Calculations on MeOH adsorbed on a free sheet of graphene (coverage 0.77 per nm², intact) with r²SCAN+rVV10 yield a shortest nonbonded distance from adsorbate H to surface C of 2.65 Å, a largest change in C-H bond length on adsorption of 0.009 Å, a largest change in C-O bond length on adsorption of -0.002 Å and a largest change in O-H bond length on adsorption of 0.001 Å.